With r2SCAN, we obtain for La2Pt6InB [R-3m] a mean Bader charge (La) of 1.69 e, a mean Bader charge (Pt) of -0.73 e, a mean Bader charge (In) of 0.66 e and a mean Bader charge (B) of 0.36 e.